Calculated properties

We ran r2SCAN on HSE06 geometries on the point defect Mn_{Mg} in MgO (0 charge state, total spin 5/2, nearly octahedral (O_h) symmetry) and found that its spin population summed over all Mg atoms is 0.03 electrons, its spin population summed over all Mn atoms is 4.54 electrons and its spin population summed over all O atoms is 0.43 electrons.